formula	space group	case	theory	remark	result
TiTaZnC (titanium tantalum zinc carbide)	R3m	-	r2SCAN	-	in-plane ρλ product 11.43 10⁻¹⁶ Ω m²; ρ × λ parallel to the c axis 12.87 10⁻¹⁶ Ω m²
Mg2NbPd3	P4/mmm	-	HSE06	-	lowest ω_opt(Γ) (< 0 if imaginary) 82.90 cm^-1
ZnPt2Si2 (zinc platinum silicide)	C2/m	-	rev-vdW-DF2	-	near-Fermi-level density of states (DOS, window half-width ≈ 0.2 eV) 0.290 states/eV per atom
S1 Se4 Sn2 Te3 Ti2	P1	-	HSE06	-	calculated band gap 0.87 eV
Hf2Ti2N4SO	Amm2	-	SCAN	doubtful	effective mass of electrons 0.35 m0
TiO	P-62m	+4.5% biaxial strain in the (0001) plane	PET-OMat-S (machine-learned potential)	without LO-TO splitting	highest-frequency Γ mode without LO–TO splitting 511 cm^-1
intermetallic TiPd7	Fm-3m	-	r2SCAN	-	formation energy -0.33 eV/atom
intermetallic MoPt2Au2	P-3m1	under uniaxial strain of +2% in the [1-100] direction	MACE-MPA-0 (machine-learned potential)	-	E_strain 2.956 meV per atom; axial stress under uniaxial loading (tensile positive) 2.824 GPa
intermetallic Sc8Zr2ZnHg	I4/mmm	under uniaxial strain of -1% in the [110] direction	PET-OMAD-S (machine-learned potential)	-	E_strain 0.463 meV per atom; axial stress under uniaxial loading (tensile positive) -0.661 GPa
KCd4Sb3 (potassium cadmium antimonide)	P4/mmm	-	PBEsol	without LO-TO splitting	highest-frequency Γ mode without LO–TO splitting 146 cm^-1
Cl2 Hg1 Sb2 Se2	C2/m	-	PBEsol	-	bulk modulus K 20 GPa
Pt1 S2 Se2 Ti1	P3m1	under uniaxial strain of -1% in the [1-100] direction	rVV10	-	volume per atom 21.2 Å3/atom
SnHfO3 (tin hafnium oxide)	P2_1/m	lattice fixed to that of PbHfO3	HSE06+BSE	-	binding energy of the lowest zero-momentum exciton 0.449 eV; energy of the lowest optically active exciton 2.708 eV; n(589 nm) with excitonic effects 2.713
Se3 Sn1 Te2 Zn4	Cm	-	r2SCAN	-	hole effective mass (harmonic mean over directions) 0.633 m0
Fe3Pt2Ni	P4/mmm	-	optPBE-vdW	-	volume per atom 13.3 Å3/atom
Mg1 Se4 Te1 Zn4	Imm2	-	PBEsol	-	bulk modulus K 58 GPa
ZrTiS4	P-3m1	-0.75% biaxial strain in the (0001) plane	PBEsol0	-	calculated direct band gap 1.842 eV
scandium arsenate	Pbcn	-	r2SCAN	doubtful: two programs disagree under PBEsol	effective mass of electrons 1.90 m0
CSe2	Cmce	at 1.5 GPa	HSE06+D3	doubtful: two programs disagree under rVV10	lowest ω_opt(Γ) (< 0 if imaginary) 32.98 cm^-1
Sc2CH2	P-3m1	-	r2SCAN	-	lowest ω_opt(Γ) (< 0 if imaginary) 215.1 cm^-1
Ba2SrWO6 (barium strontium tungsten oxide)	Fm-3m	lattice fixed to that of Ba2SrSeO6	optB88-vdW	-	calculated band gap 2.79 eV
Hg1 Na2 S4 Si1	I-42m	-	HSE06	-	volume per atom 24.4 Å3/atom
P2 Se1 Te2	R-3m	-	rev-vdW-DF2	-	volume per atom 24.3 Å3/atom
Zr2Ta2CoIrSi4	C222	-	HSE12s	-	calculated band gap 0.00 eV